Calculated properties

With harmonic transition-state theory on RPBE//rev-vdW-DF2, we obtain for the reaction Ru(C2H5)Cp(CO)2* → Ru(C2H4)Cp(CO)2* + H* on Ru(0001) precovered with 3.8 NH per nm² (A = 1.59 nm²) (remark: may be too fast, as any rise to the separated fragments isn't counted; the reactant is unbound in this method, so this means little) a 200 °C forward rate constant, log10(k/s⁻¹) of 3.1, a 300 °C forward rate constant, log10(k/s⁻¹) of 4.8 and a 400 °C forward rate constant, log10(k/s⁻¹) of 6.1.
Calculations on CH₃O(a) → CH₃(a) + O(a) on the (110) face of CsCl-prototype RuSi terminated by both Ru and Si with harmonic transition-state theory on r2SCAN+rVV10//rev-vdW-DF2 (remark: the same calculation in rev-vdW-DF2 missed its lab check on barriers; the program warned about an electronic state) yield a 200 °C forward rate constant, log10(k/s⁻¹) of -0.6, a 300 °C forward rate constant, log10(k/s⁻¹) of 1.8, a 400 °C forward rate constant, log10(k/s⁻¹) of 3.6 and a log10(k_rev/s⁻¹) at 300 °C, per site at unit coverages of -1.7.
Calculations on the reaction Mo((CH3)3CN)2* → Mo(CH3C(CH2)(CH3)N)((CH3)3CN)* + H* on Mo(111) with harmonic transition-state theory on rev-vdW-DF2 (remark: this method missed its lab check on barriers) yield a 200 °C forward rate constant, log10(k/s⁻¹) of 6.7, a 300 °C forward rate constant, log10(k/s⁻¹) of 7.8, a 400 °C forward rate constant, log10(k/s⁻¹) of 8.6 and a log10(k_rev/s⁻¹) at 300 °C, per site at unit coverages of 5.5.
Calculations on the reaction CHCHCH* → CHCCH* + H* on Si-terminated hexagonal MoSi2(10-11) with harmonic transition-state theory on RPBE//rev-vdW-DF2 yield a 200 °C forward rate constant, log10(k/s⁻¹) of 2.8, a 300 °C forward rate constant, log10(k/s⁻¹) of 4.7, a 400 °C forward rate constant, log10(k/s⁻¹) of 6.0 and a log10(k_rev/s⁻¹) at 300 °C, per site at unit coverages of 4.7.